First-principles data

## Ta2Ti [I4/mmm], Sn substituting for Ta, 1/18 substitution
HSEsol results
average DOS within approximately ±0.4 eV of the Fermi level: 1.101 states/eV per atom

## CrZnSnSe4 [Imma]
r2SCAN+rVV10 results
average DOS within approximately ±0.4 eV of the Fermi level: 0.332 states/eV per atom
spin polarization near the Fermi level: 29.69 %
maximum spin magnetic moment on a single atom: 3.184 Bohr magnetons